We ran r²SCAN on cubic KCaHgSb (P4̄3m, No. 215) and found that its direction-averaged hole mass m_h (harmonic mean) is 0.411 m_0, its isotropic shear modulus μ (Hill approximation) is 18.68 GPa, its VRH Young's modulus is 45.45 GPa, its stiffness matrix element C11 is 54.07 GPa and its stiffness matrix element C12 is 13.09 GPa. We ran GGA-PBEsol on tetragonal LiLa₂AgO₂Se₂ (P4̄m2, No. 115) and found that its direction-averaged hole mass m_h (harmonic mean) is 0.500 m_0. When triclinic C₁₀H₁₂P₂O₄ (P1̄, No. 2) (at 1 GPa) is calculated with r2SCAN+D3(BJ), the direction-averaged hole mass m_h (harmonic mean) is 1.823 m_0. When hexagonal NaNbTe₂ (P6̄m2, No. 187) is calculated with MGGAC (remark: doubtful), the direction-averaged hole mass m_h (harmonic mean) is 0.539 m_0.